According to hybrid DFT (HSE06), La₄Sc₃AlO₁₂ (#2) has a calculated E_g^dir of 5.90 eV and a calculated E_g^SOC of 5.89 eV.